DFT results

## a-InGaZnO4 cooled at a rate of 3 × 10¹² K/s, Ga atom (bonded to 4 O; 3.13 Å from the defect) at an O vacancy holding one H (charge -1; as H on metal; the missing O was bonded to 2 In and 1 Zn; nearest metals Zn at 1.4 Å, Ga at 1.5 Å, In at 2.4 Å, Zn at 2.9 Å and Zn at 3.5 Å)
r2SCAN meta-GGA results
remark: such values missed their lab check; a learned potential made the glass; metals trap two of the electrons, and in HSE06 such forms are almost never as stable as charge +1
⁷¹Ga quadrupole coupling constant (C_Q): -12.6 MHz
electric field gradient asymmetry parameter: 0.53

## monoclinic HfO2 in P21/c, C on O's site, charge +3, spin 1/2, on the O site with 3 Hf at a mean 2.08 Å, about C1 symmetry, nucleus: O with 4 Hf at 2.07 to 2.30 Å, 4.16 Å from the atom with the most spin
PBEsol on HSE06 geometries results
¹⁷O hyperfine coupling (Axx + Ayy + Azz)/3: -5.26 MHz
anisotropic part b of the ¹⁷O hyperfine interaction (A∥ = a_iso + 2b): -2.29 MHz
¹⁷O quadrupolar coupling constant CQ: 0.70 MHz
spin-up minus spin-down electron count in the atom's Voronoi cell: 0.016 electrons